Calculated properties

Calculations on the Sc<sub>3</sub>Ru<sub>2</sub>Ir (10-10) surface in P-3m1, #164 (11.7 Å thick layer) with r2SCAN yield a density of states within about 0.2 eV of the Fermi level of 0.531 states/eV per atom.
With PBEsol, we obtain for the PbFe<sub>2</sub>SnO<sub>6</sub> (110) surface in Pmn2<sub>1</sub>, #31 (8.9 Å thick layer) (remark: not the ground state) a net magnetic moment of 0.79 μB/atom.
With DD-r2SCANH, we obtain for cobalt at the silicon position (Co<sub>Si</sub>) in eulytine (Bi<sub>4</sub>Si<sub>3</sub>O<sub>12</sub>) (1-in-6 replacement) a calculated gap between filled and empty levels of 3.373 eV, a net spin moment of the cell of 5 μB and a largest spin moment on one atom of 3.299 μB.
Calculations on hafnium at the niobium position (Hf<sub>Nb</sub>) (14-fold site) in Nb<sub>4</sub>W<sub>2</sub>Mo<sub>3</sub> in P-3m1, #164 (1-in-16 replacement) with r2SCAN yield a substitution energy of 0.32 eV.
With optB88-vdW, we obtain for LaSbO<sub>4</sub> in C2/c, #15 a calculated band gap of 2.54 eV.
With HSE03, we obtain for a free-standing 2D crystal of BiIn<sub>2</sub>SbTe<sub>6</sub> a calculated widest gap near the Fermi level of 0.592 eV and a calculated gap between filled and empty levels of 0.592 eV.
Calculations on Sc2TaC2 in C2/c with PET-OMat-S (machine-learned potential) yield a shear modulus (Hill average) of 92.22 GPa, a Young's modulus (Hill average) of 222.4 GPa, a Poisson's ratio (Hill average) of 0.206, a longitudinal speed of sound in a polycrystal of 6.132 km/s, a transverse speed of sound in a polycrystal of 3.732 km/s and an elastic Debye temperature of 500.0 K.
Calculations on the La<sub>2</sub>Pd<sub>2</sub>Au<sub>3</sub> (001) surface in C2/m, #12 (13.4 Å thick layer) with LDA yield a work function of 4.72 eV.